Simulation summary

formula; system; method; result
gaseous CaO; name: calcium monoxide; G0W0@ωB97X-D3(BJ)//ωB97X-D3(BJ); binding energy of occupied level 1 (counted from the highest, with levels of like energy grouped) 6.3 eV
gaseous BCl2(OMe); name: dichloro(methoxy)borane; G0W0@ωB97X-D3(BJ)//ωB97X-D3(BJ); "binding energy of occupied level 1 (counted from the highest, with levels of like energy grouped) 11.7 eV; binding energy of occupied level 2 (counted from the highest, with levels of like energy grouped) 11.9 eV; binding energy of occupied level 3 (counted from the highest, with levels of like energy grouped) 12.2 eV; binding energy of occupied level 4 (counted from the highest, with levels of like energy grouped) 12.6 eV; binding energy of occupied level 5 (counted from the highest, with levels of like energy grouped) 12.8 eV; binding energy of occupied level 6 (counted from the highest, with levels of like energy grouped) 13.8 eV"